Simulation summary

DFT (PBEsol) run on Σ59 (7-13)[11-2] symmetric tilt grain boundary in rock-salt MgO (remark: from thin grains and few k-points, so it can be tenths of an eV off; the two grains' band edges are offset, which narrows the gap) finished: theoretical band gap = 3.25 eV
r2SCAN meta-GGA run on GaAs [F-43m], under a constant hydrostatic pressure of 4 GPa, in tension along [100], other stresses relaxed, stress and strain counted from the hydrostatic state (remark: on a k-mesh that may miss the band edges) finished: theoretical band gap (at 0% tensile strain) = 1.31 eV, theoretical band gap (at 1% tensile strain) = 1.25 eV, theoretical band gap (at 2.5% tensile strain) = 1.16 eV, theoretical band gap (at 5% tensile strain) = 0.98 eV, theoretical band gap (at 7.5% tensile strain) = 0.78 eV, theoretical band gap (at 10% tensile strain) = 0.55 eV
r2SCAN meta-GGA run on Si [Fd-3m], cleavage on the (111) plane, cut between atomic planes 2.36 Å apart (remark: on a k-mesh that may miss the band edges) finished: theoretical band gap (at a rigid opening of 1.4 Å) = 0.29 eV, theoretical band gap (at a rigid opening of 1.9 Å) = 0.50 eV, theoretical band gap (at a rigid opening of 2.6 Å) = 0.54 eV, theoretical band gap (at a rigid opening of 3.6 Å) = 0.56 eV